Simulation summary

An H atom (of a hydroxyl; nearest O at 0.982 and 1.76 Å; its O has Ga at 1.86 Å (which has 5 O), In at 2.26 Å (6 O)) at interstitial H (charge +1; as a hydroxyl; nearest metals Ga at 2.3 Å, Ga at 2.5 Å, Ga at 2.7 Å, In at 2.9 Å and In at 3.1 Å) in a-InGaO (In:Ga = 1:5) was studied in DFT-r2SCAN (remark: such values missed their lab check, which had only other elements; a learned potential made the glass), where its ²H quadrupole coupling constant C_Q equals 0.237 MHz and its asymmetry parameter η of the electric field gradient tensor equals 0.03. Within DFT-r2SCAN, the F_O defect in a-In-Zn-O (In/Zn = 1/3) (O site, host d(O–Zn) = 1.93, 1.96, 2.19 Å and d(O–In) = 2.17 Å, E_F = E_CBM, μ = ½E(F2) and ½E(O2)) (remark: a learned potential made the glass; not checked against measurements; one site in one model) is found to have an E^f (q = +1) of -1.57 eV. An In atom (bonded to 6 O; 3.85 Å from the defect) at an O vacancy holding one H (charge +1; as H on metal; the missing O was bonded to 4 In; nearest metals In at 2.2 Å, In at 2.3 Å, In at 2.3 Å, In at 2.6 Å and In at 3.9 Å) in In2O3 in the amorphous phase was studied in HSE06 on r²SCAN geometries (remark: such values missed their lab check, which had only other elements; a learned potential made the glass), where its ¹¹⁵In NQCC (C_Q) equals 185 MHz. polar orthorhombic (Pca21) ZrO2 with La on 3.12% of the cation sites and V on 3.12% of the cation sites (stress-free, one quasi-random Zr30LaVO64 cell, uniform polarization reversal with oxygen crossing the cation planes, through Pbcm) was studied in DFT-r2SCAN (remark: not checked against measurements), where its polarisation switching barrier equals 136.2 meV per formula unit, its energy difference between the reversed and initial states at fixed dopant positions equals -0.4 meV per formula unit and its spontaneous polarization P_s (half the switched charge along c) equals 73.7 μC/cm².